Relaxed structures from a DFT study of S on Ge's site at the perfect screw dislocation in Ge (Fd-3m)

They can include metastable forms and reference structures, such as a clean host or a free molecule. Learned potentials proposed many of the starting structures, and made any amorphous part.

The defect in the dipole's cell (Ge575S), relaxed in r2SCAN:
576
Lattice="21.2816 -19.7002 2.0054 20.7081 19.7002 -2.014 0 0 16.0607" pbc="T T T"
Ge 30.175 10.247 -1.004
Ge 27.843 9.468 -0.779
Ge 13.867 6.91 -0.665
Ge 13.871 9.37 -0.732
Ge 25.527 6.187 -0.569
Ge 16.191 10.206 -0.583
Ge 23.177 10.285 -0.569
Ge 25.488 13.592 -0.607
Ge 18.555 6.138 -0.492
Ge 20.869 6.982 -0.484
Ge 20.859 9.442 -0.524
Ge 16.19 12.666 -0.545
Ge 23.169 12.747 -0.513
Ge 18.504 13.508 -0.467
Ge 18.587 3.68 -0.349
Ge 18.479 15.967 -0.326
Ge 20.784 16.823 -0.306
Ge 14.189 -0.475 0.046
Ge 33.977 0.348 0.02
Ge 16.447 0.378 -0.04
Ge 40.803 0.405 0.008
Ge 20.71 19.278 -0.047
Ge 5.836 0.473 0.088
Ge 25.75 -3.662 0.4
Ge 14.116 -2.939 0.372
Ge 5.714 2.922 0.376
Ge 36.074 3.614 0.421
Ge 30.115 0.581 0.517
Ge 28.074 -2.832 0.564
Ge 33.73 2.795 0.579
Ge 8.047 3.672 0.629
Ge 11.827 -6.298 0.748
Ge 11.837 -3.877 0.668
Ge 8.047 6.152 0.73
Ge 30.472 -6.958 0.867
Ge 31.352 6.965 0.88
Ge 10.362 9.423 1.005
Ge 31.359 9.428 0.953
Ge 9.474 -6.99 1.085
Ge 10.362 6.954 1.087
Ge 32.79 -6.167 1.226
Ge 29.001 6.264 1.203
Ge 12.7 10.194 1.233
Ge 28.991 3.836 1.284
Ge 26.677 10.29 1.276
Ge 26.675 12.759 1.344
Ge 32.8 -3.685 1.353
Ge 7.064 -2.775 1.441
Ge 12.753 2.798 1.401
Ge 15.053 6.105 1.39
Ge 24.359 7.009 1.448
Ge 17.365 9.401 1.441
Ge 24.351 9.47 1.419
Ge 15.072 3.644 1.543
Ge 22.042 6.168 1.531
Ge 17.372 6.942 1.488
Ge 19.682 10.243 1.483
Ge 19.672 12.701 1.532
Ge 15.022 13.476 1.457
Ge 21.985 13.546 1.52
Ge 4.75 -3.64 1.565
Ge 35.133 -2.94 1.618
Ge 26.707 2.914 1.579
Ge 10.754 -0.568 1.674
Ge 19.76 2.857 1.693
Ge 22.067 3.708 1.665
Ge 21.952 16.004 1.669
Ge 26.675 0.449 1.885
Ge 17.54 -0.453 2.028
Ge 35.074 -0.5 2.014
Ge 24.402 -0.398 1.974
Ge 2.286 0.439 1.993
Ge 12.971 0.37 1.961
Ge 19.842 0.403 1.968
Ge 37.366 0.378 2.033
Ge 6.972 -0.341 2.118
Ge 20.037 -16.84 2.281
Ge 22.344 -15.984 2.301
Ge 22.238 -3.698 2.297
Ge 17.596 -2.91 2.273
Ge 24.545 -2.843 2.339
Ge 22.321 -13.525 2.435
Ge 19.957 -7.002 2.437
Ge 22.272 -6.156 2.445
Ge 15.288 -3.756 2.381
Ge 37.267 2.827 2.377
Ge 4.543 3.74 2.39
Ge 17.655 -12.771 2.483
Ge 24.636 -12.684 2.511
Ge 17.647 -10.307 2.531
Ge 24.636 -10.223 2.543
Ge 19.966 -9.463 2.484
Ge 15.302 -6.214 2.523
Ge 15.33 -13.612 2.579
Ge 26.958 -6.92 2.617
Ge 10.626 -2.893 2.614
Ge 12.986 -9.5 2.738
Ge 26.953 -9.378 2.683
Ge 12.989 -7.048 2.742
Ge 29.317 -3.655 2.696
Ge 32.534 3.663 2.711
Ge 29.298 -6.128 2.814
Ge 9.2 3.006 2.763
Ge 32.541 6.129 2.819
Ge 9.102 0.596 3.049
Ge 30.176 10.266 3.018
Ge 30.079 0.63 3.093
Ge 33.989 -7.052 3.238
Ge 8.3 -6.13 3.164
Ge 30.179 3.046 3.249
Ge 11.55 6.113 3.166
Ge 8.316 -3.655 3.285
Ge 11.553 3.643 3.311
Ge 27.839 7.027 3.269
Ge 13.872 9.387 3.29
Ge 27.843 9.484 3.261
Ge 31.625 -2.886 3.359
Ge 13.876 6.925 3.356
Ge 16.195 10.209 3.435
Ge 23.173 10.278 3.444
Ge 25.485 13.578 3.395
Ge 18.547 6.131 3.521
Ge 25.522 6.199 3.453
Ge 20.864 6.976 3.528
Ge 20.855 9.435 3.489
Ge 16.189 12.667 3.476
Ge 23.166 12.738 3.499
Ge 36.296 -3.769 3.618
Ge 3.546 -2.837 3.635
Ge 16.262 2.821 3.613
Ge 25.536 3.741 3.58
Ge 18.503 13.511 3.551
Ge 38.6 -2.916 3.711
Ge 23.231 2.894 3.695
Ge 18.576 3.671 3.662
Ge 18.48 15.97 3.698
Ge 20.782 16.825 3.717
Ge 27.938 -0.346 3.89
Ge 38.565 -0.46 3.984
Ge 3.375 -0.393 3.991
Ge 21.004 -0.421 4.002
Ge 16.309 0.373 3.982
Ge 23.287 0.44 3.962
Ge 40.855 0.401 4.015
Ge 20.704 19.277 4.012
Ge 13.99 -0.489 4.096
Ge 33.981 0.378 4.079
Ge 5.634 0.458 4.069
Ge 23.519 -16.808 4.281
Ge 18.87 -16.024 4.329
Ge 18.764 -3.731 4.298
Ge 21.068 -2.876 4.27
Ge 31.774 -0.579 4.342
Ge 18.791 -6.19 4.438
Ge 25.741 -3.642 4.415
Ge 14.114 -2.938 4.386
Ge 5.711 2.921 4.393
Ge 36.076 3.649 4.446
Ge 18.837 -13.565 4.469
Ge 25.807 -13.503 4.521
Ge 21.153 -12.719 4.455
Ge 21.143 -10.259 4.495
Ge 23.462 -9.417 4.535
Ge 16.477 -7.029 4.518
Ge 23.454 -6.954 4.48
Ge 28.058 -2.782 4.539
Ge 14.167 -12.785 4.636
Ge 16.481 -9.489 4.555
Ge 25.773 -6.109 4.577
Ge 11.781 -3.688 4.644
Ge 33.758 2.81 4.601
Ge 28.129 -12.688 4.694
Ge 14.166 -10.329 4.697
Ge 28.13 -10.23 4.707
Ge 11.783 -6.167 4.749
Ge 7.99 3.858 4.685
Ge 8.001 6.277 4.762
Ge 30.469 -6.991 4.89
Ge 31.351 6.963 4.895
Ge 30.46 -9.451 4.962
Ge 10.366 9.423 5.023
Ge 31.356 9.427 4.966
Ge 9.468 -6.968 5.111
Ge 10.356 6.964 5.096
Ge 32.824 -6.299 5.226
Ge 29.023 6.195 5.239
Ge 32.836 -3.878 5.298
Ge 29.01 3.736 5.34
Ge 12.7 10.193 5.27
Ge 26.66 10.316 5.295
Ge 7.075 -2.816 5.423
Ge 15.05 6.095 5.412
Ge 24.345 9.473 5.436
Ge 26.659 12.771 5.366
Ge 12.764 2.762 5.45
Ge 22.034 6.172 5.546
Ge 17.373 6.935 5.508
Ge 24.348 7.014 5.466
Ge 17.365 9.396 5.458
Ge 19.685 10.24 5.5
Ge 19.677 12.701 5.548
Ge 15.018 13.48 5.476
Ge 21.993 13.548 5.536
Ge 4.756 -3.662 5.567
Ge 35.114 -2.943 5.619
Ge 26.696 2.926 5.597
Ge 15.081 3.626 5.569
Ge 9.07 0.551 5.692
Ge 19.751 2.859 5.705
Ge 22.056 3.714 5.68
Ge 21.963 16.009 5.684
Ge 26.778 0.472 5.885
Ge 17.536 -0.456 5.993
Ge 35.183 -0.483 5.988
Ge 6.853 -0.387 5.984
Ge 24.475 -0.387 5.988
Ge 19.819 0.404 5.956
Ge 37.442 0.372 6.039
Ge 12.856 0.326 6.127
Ge 2.292 0.435 6.069
Ge 20.049 -16.845 6.298
Ge 22.354 -15.994 6.315
Ge 22.242 -3.69 6.314
Ge 17.588 -2.91 6.28
Ge 15.284 -3.76 6.4
Ge 24.55 -2.834 6.362
Ge 37.278 2.818 6.381
Ge 4.54 3.739 6.404
Ge 22.328 -13.535 6.451
Ge 17.661 -12.754 6.501
Ge 24.642 -12.692 6.526
Ge 17.653 -10.294 6.548
Ge 19.97 -9.453 6.503
Ge 19.96 -6.995 6.457
Ge 15.303 -6.217 6.53
Ge 22.275 -6.149 6.463
Ge 15.343 -13.591 6.606
Ge 24.633 -10.234 6.558
Ge 26.948 -6.954 6.624
Ge 9.201 2.876 6.632
Ge 12.98 -9.493 6.724
Ge 26.958 -9.42 6.69
Ge 12.981 -7.034 6.707
Ge 29.266 -3.671 6.667
Ge 32.506 3.642 6.721
Ge 29.272 -6.14 6.816
Ge 10.629 -3.021 6.779
Ge 32.526 6.116 6.834
Ge 31.709 -0.622 6.945
Ge 30.173 10.257 7.032
Ge 10.726 -0.611 7.063
Ge 8.28 -6.126 7.19
Ge 31.616 -3.036 7.208
Ge 11.529 6.111 7.177
Ge 33.988 -7.059 7.286
Ge 8.278 -3.657 7.334
Ge 30.175 2.912 7.321
Ge 11.513 3.637 7.297
Ge 27.826 7.049 7.253
Ge 13.869 9.374 7.312
Ge 27.835 9.494 7.259
Ge 13.866 6.912 7.374
Ge 16.191 10.206 7.45
Ge 25.491 13.587 7.427
Ge 18.557 6.137 7.541
Ge 25.518 6.203 7.463
Ge 20.861 9.441 7.509
Ge 23.179 10.284 7.464
Ge 16.187 12.666 7.488
Ge 23.17 12.746 7.52
Ge 36.285 -3.762 7.62
Ge 3.568 -2.842 7.644
Ge 16.284 2.827 7.642
Ge 25.526 3.748 7.599
Ge 20.872 6.981 7.55
Ge 18.502 13.508 7.565
Ge 38.586 -2.913 7.729
Ge 23.222 2.895 7.706
Ge 18.59 3.68 7.685
Ge 18.476 15.967 7.706
Ge 20.781 16.822 7.728
Ge 33.827 0.304 7.929
Ge 23.261 0.438 7.946
Ge 38.523 -0.462 8.036
Ge 3.518 -0.393 8.022
Ge 20.968 -0.421 8.002
Ge 27.814 -0.391 7.984
Ge 16.453 0.38 7.994
Ge 20.701 19.278 7.997
Ge 14.194 -0.473 8.078
Ge 40.805 0.402 8.051
Ge 5.836 0.472 8.123
Ge 30.013 0.595 8.187
Ge 23.514 -16.807 8.311
Ge 18.873 -16.023 8.341
Ge 18.757 -3.726 8.311
Ge 21.062 -2.874 8.284
Ge 25.742 -3.664 8.425
Ge 14.118 -2.937 8.403
Ge 5.714 2.922 8.409
Ge 36.061 3.618 8.442
Ge 18.841 -13.565 8.48
Ge 25.809 -13.503 8.547
Ge 21.154 -12.721 8.466
Ge 21.144 -10.263 8.508
Ge 23.46 -9.422 8.549
Ge 16.468 -7.029 8.536
Ge 23.45 -6.963 8.495
Ge 18.783 -6.186 8.453
Ge 16.475 -9.489 8.572
Ge 25.768 -6.126 8.587
Ge 28.056 -2.818 8.566
Ge 33.745 2.749 8.571
Ge 14.149 -12.772 8.652
Ge 14.148 -10.305 8.71
Ge 11.839 -3.874 8.699
Ge 8.047 3.673 8.662
Ge 28.122 -12.668 8.761
Ge 28.124 -10.216 8.752
Ge 11.829 -6.294 8.78
Ge 8.046 6.153 8.763
Ge 30.46 -6.982 8.894
Ge 31.351 6.969 8.913
Ge 30.461 -9.445 8.976
Ge 10.36 9.427 9.039
Ge 31.361 9.43 8.984
Ge 9.475 -6.984 9.118
Ge 10.361 6.958 9.12
Ge 32.786 -6.211 9.231
Ge 28.996 6.279 9.235
Ge 32.784 -3.758 9.299
Ge 28.987 3.863 9.302
Ge 12.691 10.215 9.275
Ge 26.679 10.29 9.323
Ge 12.754 2.8 9.434
Ge 15.052 6.109 9.427
Ge 26.677 12.758 9.384
Ge 7.066 -2.776 9.473
Ge 17.373 6.943 9.522
Ge 24.359 7.012 9.488
Ge 17.364 9.402 9.474
Ge 24.352 9.471 9.456
Ge 19.682 10.243 9.516
Ge 15.012 13.487 9.483
Ge 4.752 -3.644 9.599
Ge 35.093 -2.942 9.619
Ge 26.707 2.923 9.595
Ge 15.073 3.647 9.578
Ge 22.044 6.168 9.567
Ge 19.671 12.701 9.564
Ge 21.984 13.545 9.553
Ge 10.756 -0.566 9.706
Ge 19.764 2.857 9.73
Ge 22.07 3.708 9.705
Ge 21.95 16.003 9.701
Ge 26.621 0.464 9.913
Ge 34.937 -0.498 9.98
Ge 24.369 -0.394 10.004
Ge 2.28 0.438 10.033
Ge 12.974 0.371 9.993
Ge 19.846 0.403 10.013
Ge 37.266 0.359 10.041
Ge 17.544 -0.453 10.067
Ge 6.975 -0.341 10.151
Ge 20.037 -16.843 10.317
Ge 22.342 -15.986 10.335
Ge 22.238 -3.698 10.327
Ge 17.598 -2.91 10.306
Ge 15.29 -3.755 10.413
Ge 24.542 -2.839 10.365
Ge 37.243 2.811 10.398
Ge 4.542 3.742 10.423
Ge 22.319 -13.528 10.468
Ge 17.654 -12.768 10.512
Ge 24.633 -12.687 10.542
Ge 19.967 -9.461 10.515
Ge 19.957 -7.001 10.469
Ge 22.272 -6.155 10.476
Ge 15.333 -13.612 10.605
Ge 17.649 -10.306 10.561
Ge 24.632 -10.228 10.573
Ge 26.952 -6.93 10.642
Ge 15.303 -6.212 10.555
Ge 10.627 -2.892 10.646
Ge 26.947 -9.385 10.711
Ge 29.319 -3.667 10.678
Ge 30.155 0.558 10.739
Ge 32.536 3.633 10.698
Ge 12.987 -9.497 10.77
Ge 12.991 -7.047 10.774
Ge 29.282 -6.129 10.829
Ge 9.201 3.008 10.794
Ge 32.547 6.101 10.836
Ge 9.104 0.598 11.081
Ge 30.179 10.26 11.051
Ge 8.301 -6.13 11.198
Ge 31.62 -2.839 11.224
Ge 30.193 2.947 11.192
Ge 11.55 6.117 11.198
Ge 33.97 -7.024 11.279
Ge 8.317 -3.655 11.318
Ge 11.553 3.646 11.343
Ge 27.854 7.004 11.317
Ge 13.865 9.403 11.326
Ge 27.85 9.469 11.306
Ge 13.873 6.936 11.391
Ge 25.485 13.578 11.43
Ge 25.529 6.194 11.489
Ge 20.856 9.435 11.521
Ge 16.191 10.217 11.465
Ge 23.174 10.277 11.478
Ge 16.182 12.676 11.501
Ge 23.166 12.737 11.531
Ge 36.276 -3.755 11.623
Ge 16.265 2.819 11.646
Ge 25.554 3.736 11.611
Ge 18.548 6.13 11.553
Ge 20.864 6.976 11.562
Ge 18.498 13.516 11.58
Ge 38.581 -2.91 11.735
Ge 3.546 -2.838 11.668
Ge 23.247 2.891 11.733
Ge 18.578 3.67 11.696
Ge 18.47 15.976 11.72
Ge 20.775 16.827 11.745
Ge 28.027 -0.304 11.816
Ge 38.494 -0.454 11.999
Ge 3.378 -0.394 12.023
Ge 16.311 0.372 12.018
Ge 23.308 0.437 12.016
Ge 40.807 0.401 12.045
Ge 20.69 19.281 12.028
Ge 13.991 -0.49 12.129
Ge 21.019 -0.42 12.051
Ge 33.753 0.283 12.076
Ge 5.636 0.46 12.101
Ge 23.518 -16.807 12.315
Ge 18.769 -3.732 12.331
Ge 21.075 -2.876 12.304
Ge 31.485 -0.654 12.338
Ge 18.849 -16.033 12.357
Ge 25.765 -3.63 12.432
Ge 14.115 -2.939 12.418
Ge 5.713 2.923 12.424
Ge 18.83 -13.572 12.498
Ge 21.147 -12.721 12.485
Ge 21.143 -10.259 12.526
Ge 16.478 -7.031 12.549
Ge 23.461 -6.95 12.51
Ge 18.792 -6.19 12.469
Ge 28.078 -2.738 12.51
Ge 36.036 3.619 12.465
Ge 25.809 -13.499 12.553
Ge 16.48 -9.491 12.585
Ge 23.463 -9.413 12.565
Ge 25.782 -6.098 12.601
Ge 33.721 2.739 12.599
Ge 14.163 -12.79 12.66
Ge 28.13 -12.68 12.726
Ge 14.166 -10.335 12.726
Ge 28.133 -10.22 12.736
Ge 11.782 -3.689 12.676
Ge 7.992 3.862 12.716
Ge 11.784 -6.17 12.781
Ge 8.003 6.283 12.792
Ge 30.471 -6.966 12.909
Ge 31.361 6.938 12.914
Ge 30.461 -9.431 12.993
Ge 31.358 9.408 12.995
Ge 9.469 -6.972 13.144
Ge 10.357 6.974 13.127
Ge 10.366 9.436 13.051
Ge 32.804 -6.214 13.27
Ge 32.802 -3.757 13.254
Ge 29.056 6.109 13.268
Ge 12.692 10.226 13.303
Ge 26.663 10.309 13.329
Ge 29.068 3.611 13.35
Ge 15.05 6.093 13.438
Ge 26.66 12.767 13.399
Ge 7.075 -2.816 13.454
Ge 12.763 2.761 13.48
Ge 17.371 6.937 13.536
Ge 24.352 7.008 13.499
Ge 17.364 9.399 13.486
Ge 24.347 9.468 13.469
Ge 19.683 10.242 13.528
Ge 15.017 13.488 13.508
Ge 4.756 -3.662 13.6
Ge 35.106 -2.943 13.643
Ge 26.726 2.905 13.625
Ge 15.08 3.625 13.596
Ge 22.037 6.169 13.578
Ge 19.675 12.703 13.574
Ge 21.991 13.55 13.564
Ge 9.071 0.551 13.721
Ge 19.757 2.858 13.738
Ge 22.064 3.711 13.711
Ge 21.961 16.011 13.71
Ge 26.899 0.456 13.886
Ge 17.54 -0.458 14.028
Ge 35.08 -0.484 13.958
Ge 6.855 -0.388 14.014
Ge 24.557 -0.388 14.026
Ge 19.825 0.402 13.995
Ge 2.284 0.438 14.092
Ge 37.365 0.371 14.074
Ge 12.852 0.325 14.156
Ge 20.037 -16.843 14.324
Ge 22.347 -15.992 14.344
Ge 22.257 -3.688 14.345
Ge 17.59 -2.913 14.311
Ge 15.285 -3.762 14.431
Ge 24.573 -2.836 14.386
Ge 37.259 2.818 14.401
Ge 4.54 3.743 14.433
Ge 22.328 -13.53 14.48
Ge 17.648 -12.765 14.529
Ge 19.967 -9.456 14.533
Ge 19.963 -6.996 14.487
Ge 22.28 -6.148 14.493
Ge 15.328 -13.614 14.63
Ge 24.646 -12.683 14.557
Ge 17.648 -10.303 14.578
Ge 24.642 -10.219 14.587
Ge 15.302 -6.221 14.561
Ge 26.972 -9.394 14.72
Ge 12.98 -7.041 14.738
Ge 26.971 -6.918 14.653
Ge 29.265 -3.588 14.676
Ge 9.201 2.876 14.661
Ge 32.53 3.622 14.733
Ge 12.98 -9.502 14.753
Ge 29.308 -6.087 14.844
Ge 10.628 -3.022 14.808
Ge 32.528 6.103 14.866
Ge 10.724 -0.612 15.092
Ge 8.28 -6.128 15.221
Ge 11.53 6.111 15.204
Ge 33.973 -7.012 15.317
Ge 31.641 -2.987 15.287
Ge 11.512 3.637 15.326
Ge 27.843 7.011 15.266
Ge 8.277 -3.658 15.364
Ge 30.243 2.846 15.409
Ge 36.281 -3.755 15.646
S 31.855 -0.587 15.574
Ge 25.544 3.729 15.624
Ge 3.566 -2.839 15.671
Ge 16.282 2.824 15.668
Ge 23.235 2.89 15.735
Ge 38.585 -2.911 15.759
Ge 38.518 -0.458 16.044
Ge 3.517 -0.391 16.043
Ge 20.994 -0.422 16.031
Ge 27.932 -0.414 16.043
Ge 23.301 0.433 15.97
Ge 23.514 -16.804 16.337
Ge 18.761 -3.726 16.34
Ge 21.069 -2.876 16.312
Ge 18.861 -16.026 16.369
Ge 18.835 -13.568 16.508
Ge 21.151 -12.722 16.495
Ge 21.144 -10.263 16.537
Ge 23.456 -6.959 16.525
Ge 18.784 -6.187 16.483
Ge 25.812 -13.497 16.576
Ge 16.474 -9.493 16.601
Ge 23.463 -9.419 16.579
Ge 16.468 -7.032 16.566
Ge 25.778 -6.122 16.62
Ge 14.15 -12.783 16.68
Ge 14.147 -10.312 16.74
Ge 28.125 -12.659 16.79
Ge 28.131 -10.203 16.782
Ge 30.467 -9.429 17.006
